Calculated properties

* triclinic BiNbSe₄ (#2): r²SCAN+rVV10 ρ 6.36 g/cm³, decomposition energy ΔEd (compound minus competing phases) 74 meV/atom, E_coh per atom 3.98 eV atom⁻¹
* orthorhombic WMo₃N₆ (#63): r²SCAN ρ 8.61 g/cm³, decomposition energy ΔEd (compound minus competing phases) 25 meV/atom, E_coh per atom 5.87 eV atom⁻¹, electronic density of states at the Fermi level N(EF) 0.05 per eV per atom
* triclinic Ca₂Hf₅O₁₂ (#2): r²SCAN ρ 8.16 g/cm³, decomposition energy ΔEd (compound minus competing phases) 36 meV/atom, E_coh per atom 7.38 eV atom⁻¹
* Cs2PtHg (P-3m1): r²SCAN ρ 6.72 g/cm³, decomposition energy ΔEd (compound minus competing phases) -17 meV/atom, E_coh per atom 2.13 eV atom⁻¹, electronic density of states at the Fermi level N(EF) 0.35 per eV per atom
* trigonal InGaSe (#156): r²SCAN+rVV10 ρ 5.69 g/cm³, decomposition energy ΔEd (compound minus competing phases) 140 meV/atom, E_coh per atom 3.10 eV atom⁻¹, electronic density of states at the Fermi level N(EF) 0.33 per eV per atom
* tetragonal LiCoPd₂Be₂ (#123): r²SCAN ρ 7.51 g/cm³, E_coh per atom 4.06 eV atom⁻¹, electronic density of states at the Fermi level N(EF) 0.271 per eV per atom
* hexagonal YVCo₃ (#187): r²SCAN ρ 7.41 g/cm³, decomposition energy ΔEd (compound minus competing phases) 126 meV/atom, E_coh per atom 4.61 eV atom⁻¹, electronic density of states at the Fermi level N(EF) 0.75 per eV per atom
* HfMnZn2 (I4/mmm): r²SCAN ρ 9.53 g/cm³, decomposition energy ΔEd (compound minus competing phases) 145 meV/atom, E_coh per atom 3.22 eV atom⁻¹, electronic density of states at the Fermi level N(EF) 0.54 per eV per atom
* Sr-åkermanite (distrontium magnesium disilicate) (#113): r²SCAN ρ 3.68 g/cm³, decomposition energy ΔEd (compound minus competing phases) -18 meV/atom, E_coh per atom 6.12 eV atom⁻¹
* orthorhombic Zn₂InPTe₂ (#44): r²SCAN+rVV10 ρ 5.42 g/cm³, decomposition energy ΔEd (compound minus competing phases) 6 meV/atom, E_coh per atom 2.90 eV atom⁻¹
* orthorhombic HoNiPb₅ (#63): r²SCAN ρ 11.40 g/cm³, decomposition energy ΔEd (compound minus competing phases) 51 meV/atom, electronic density of states at the Fermi level N(EF) 0.56 per eV per atom
* monoclinic MgTaO₃ (#14): r²SCAN ρ 7.65 g/cm³, decomposition energy ΔEd (compound minus competing phases) 36 meV/atom, E_coh per atom 6.59 eV atom⁻¹